First-principles data

r2SCAN+U+rVV10 run on trigonal MnCr₂O₈ (#147) finished: bulk modulus = 31 GPa
r2SCAN run on monoclinic Ti₂RuIr₂GeSi (#9) finished: bulk modulus = 224 GPa
r2SCAN+D4 run on trigonal Sb₄As₂Te₃ (#164) finished: bulk modulus = 35 GPa
PBEsol run on orthorhombic ScCoAl (#62) finished: bulk modulus = 123 GPa
r2SCAN+rVV10 run on Tl4TiO4 (P42/n) finished: bulk modulus = 22 GPa
r2SCAN+rVV10 run on tetragonal TiNb₈Ga₈Sb₇ (#99) finished: bulk modulus = 128 GPa
r2SCAN run on orthorhombic TmIrGa (#62) finished: bulk modulus = 141 GPa
r2SCAN run on tetragonal KMnTe₂ (#119) finished: bulk modulus = 24 GPa
r2SCAN run on orthorhombic Y₂AlGeSi (#44) finished: bulk modulus = 88 GPa
r2SCAN run on Mn40Fe15Be (P1) finished: bulk modulus = 86 GPa
PBEsol run on tetragonal BeAl₂C₂ (#122) finished: bulk modulus = 173 GPa
r2SCAN+rVV10 run on Rb2NaInBi2 (Ibam) finished: bulk modulus = 18 GPa